The reaction H* + H* → H2(g) (recombinative desorption) at neighbouring atoms of two dimers in one row (Si-H and Si-H) on otherwise clean Si(001)-2×1 under +3.0% in-plane strain (2.51 nm² cell) was studied in rev-vdW-DF2//r2SCAN+rVV10 (remark: not checked against measurements; a bare dimer is flat rather than buckled in some state; on this stretched face a flat dimer may be lower), where its overall reaction energy, products separated equals 1.69 eV, its energy of reaction to the adsorbed products (desorption not included) equals 1.79 eV and its desorption energy of the gaseous product equals -0.10 eV.

RuAl (No. 221) (in tension along [100], other stresses relaxed) was studied in DFT (r2SCAN), where its lateral strain ε_lat parallel to [010] at 15% axial extension equals -4.0 %, its lateral strain ε_lat parallel to [010] at 16.4% axial extension equals -4.4 %, its lateral strain ε_lat parallel to [010] at 17.5% axial extension equals -4.7 %, its lateral strain ε_lat parallel to [010] at 18.1% axial extension equals -5.0 %, its lateral strain ε_lat parallel to [010] at 18.8% axial extension equals -5.2 % and its lateral strain ε_lat parallel to [010] at 20% axial extension equals -5.8 %.

Within HSE06 ΔSCF on r2SCAN geometries, P on N's site in β-Si3N4 (P63/m) (charge +2, on the N site with 3 Si at 1.73 Å, atom: Si with 3 N at 1.69 to 1.71 Å and 1 P at 2.19 Å, 2.2 Å from the defect) (remark: such values missed their lab check; the frozen core may make Si's shifts 10 to 20% too large) is found to have a Si 2p binding energy shift with respect to the pristine bulk of 0.86 eV.

Within PBE0-D3(BJ)//ωB97X-D3(BJ), the gas-phase dissociative electron attachment e⁻ + Zn(NEtMe)2 → Zn(NEtMe) + NEtMe⁻ (remark: not checked against measurements) is found to have a thermochemical threshold at 0 K of 2.41 eV.